tetragonal Ni8Zn intermetallic [I4/mmm] | r2SCAN meta-GGA | ratio of absorption cross-section to particle volume for a small sphere suspended in water at wavelengths of 400 to 700 nm: 16 μm²/μm³ | ratio of absorption cross-section to particle volume for a small sphere suspended in water at wavelengths of 700 to 1350 nm: 3.6 μm²/μm³